Calculated properties

compound  method  remark  result
Hf2S(0001) on top of Cr2O3(0001)  r2SCAN+rVV10  this method failed a lab check: work of separation  work of separation per unit area 2.89 J/m²
Pm-3m LuMg(111) on P-3m1 Ba5Nb4O15(0001)  r2SCAN+rVV10  this method failed a lab check: work of separation  work of separation per unit area 2.57 J/m²
FeP2(101) on top of BaMoO4(001)  r2SCAN+rVV10  -  work of separation per unit area 0.75 J/m²; minimum distance across the interface d_min 2.06 Å; interfacial dipole energy 0.89 eV
rhombohedral BaTiO3(11-20) on top of Sc2Se3(001)  r2SCAN+rVV10  -  work of separation per unit area 1.35 J/m²; minimum distance across the interface d_min 1.92 Å; interfacial dipole energy -0.43 eV
I-42d ZnSnSb2(110) on I-42d AgAlTe2(110)  r2SCAN+rVV10  -  work of separation per unit interface area 1.02 J/m²; closest atomic contact across the interface 2.64 Å; dipole at the interface -0.03 eV
Al(111) on top of HfSe2(0001)  r2SCAN+rVV10  this method failed a lab check: work of separation  work of separation per unit area 0.45 J/m²
LaYO3(100) on top of TiPtGe(110)  r2SCAN+rVV10  -  work of separation per unit area 2.49 J/m²; minimum distance across the interface d_min 1.84 Å; interfacial dipole energy -1.37 eV
Zr9S2(001) on top of ferroelectric orthorhombic ZrO2(100)  r2SCAN+rVV10  this method failed a lab check: work of separation  work of separation per unit area 2.79 J/m²
Ta3B2(100) on top of Sc2S3(001)  r2SCAN+rVV10  this method failed a lab check: work of separation  work of separation per unit area 2.36 J/m²
CoPt(101) on top of Ir3Si(101)  r2SCAN+rVV10  -  work of separation per unit area 4.67 J/m²; minimum distance across the interface d_min 2.48 Å; junction contact potential -0.06 eV
Im-3m Nb(110) on Pnma YAlO3(001)  r2SCAN+rVV10  this method failed a lab check: work of separation  work of separation per unit area 2.08 J/m²
I4/mmm MoSi2(001) on Ibam Ba2ZnBi2(010)  r2SCAN+rVV10  this method failed a lab check: work of separation  work of separation per unit area 1.10 J/m²